r2SCAN+rVV10 predicts that the ligand transfer F* + NbCl5 → Cl* + NbFCl4, which hands Cl to a top Si atom (originally bonded to 3 O and 1 F) on α-cristobalite SiO2(101) with 4.9 F per nm² (1.63 nm² cell) has a qTS(Si) of the reacting atom (Bader) of 3.32 e, a qTS(F) of the reacting atom (Bader) of -0.84 e, a qTS(Nb) of the reacting atom (Bader) of 2.49 e and a qTS(Cl) of the reacting atom (Bader) of -0.62 e. r2SCAN+rVV10 predicts that the etch step (*N)2(*NH)SiF + MeOH(g) → (*N)2SiF(OCH3)···*NH2 (MeOH adding across the Si-N back bond (to *NH)) on β-Si3N4 (0001) slab with 6.0 surface NH2 and 6.0 surface NH per square nanometer (surface area of 1.50 nm² per cell) has a qTS(Si) of the reacting atom (Bader) of 3.24 e, a qTS(N) of the reacting atom (Bader) of -1.91 e, a qTS(O) of the reacting atom (Bader) of -1.26 e and a qTS(H) of the reacting atom (Bader) of 0.55 e.